[r2SCAN + SOC] Ag3BiTe3 in R-3: hole-band spin splitting = 0.00 meV, VB spin-splitting coefficient α = 0.00 eV Å, conduction band spin-splitting energy = 0.00 meV, linear spin-splitting coefficient of the conduction band = 0.00 eV Å
[r2SCAN + SOC] Ra2PoF2 in I4/mmm: hole-band spin splitting = 0.00 meV, VB spin-splitting coefficient α = 0.00 eV Å, conduction band spin-splitting energy = 0.00 meV, linear spin-splitting coefficient of the conduction band = 0.00 eV Å